Crystal	Space group	Functional	Inverse range of the screening [Å⁻¹]
Hg2SnSe4	I-4	a fit to the RPA's screening (on r²SCAN's bands)	1.18
chalcopyrite AgAlTe2	-	a fit to the RPA's screening (on r²SCAN's bands)	1.15
LaZnGeH	P3m1	a fit to the RPA's screening (on r²SCAN's bands)	1.29
SrWN3	P21/c	a fit to the RPA's screening (on r²SCAN's bands)	1.31